First-principles data

RPA@r2SCAN gives CaSb2TiO6 [R3, rhombohedral] a formation enthalpy of -2.27 eV atom⁻¹.
HISS predicts that CuIn3N2S2 [P-4m2] has a calculated minimum vertical band gap of 0.548 eV.
PBEsol predicts that ZrBaAs2O8 [P-3, trigonal] has a Hill-averaged shear modulus GH of 25.49 GPa, a VRH Young's modulus of 59.01 GPa, a C11 of 54.30 GPa, a C12 of -3.35 GPa and a C13 of 28.63 GPa.
HSE06+D3(BJ) predicts that MoTiReS6 [P3m1, trigonal] (remark: doubtful: the cell isn't fully relaxed) has a calculated band gap of 0.00 eV.
r²SCAN gives Pb3STe2 [I4/mmm, tetragonal] a volume of 32.3 Å³/atom.
r²SCAN predicts that Rb3FrTeSe [I212121, orthorhombic] has an average bond length from Se to its 8 closest atoms of 3.596 Å.
PET-OMat-S (machine-learned potential) gives Mg2SnNa2Te4 [C2/m, monoclinic] a formation enthalpy of -0.73 eV atom⁻¹.
WC gives CaAuCu4 [F-43m] a calculated band gap of 0.00 eV.